Crystal; Case; Theory; Remark; ⁷¹Ga C_Q [MHz]; EFG tensor asymmetry
amorphous InGaZnO4 of low density (5.53 g/cm³); "Ga atom (bonded to 5 O; 2.97 Å from the defect) at an O vacancy holding one H (charge -1; as H on metal; the missing O was bonded to 3 In and 1 Ga; nearest metals Ga at 1.9 Å, In at 2.6 Å, In at 2.7 Å, In at 3.1 Å and Ga at 3.2 Å)"; r2SCAN; "such values missed their lab check; a learned potential made the glass; metals trap two of the electrons, and in HSE06 such forms are almost never as stable as charge +1; includes a lasting rearrangement of the glass"; 24.1; 0.53